Computed values

| Formula | Space group | Method | Formation energy [eV per atom] |
|---|---|---|---|
| PtGe2 | Pnnm | DFT-r2SCAN | -0.3 |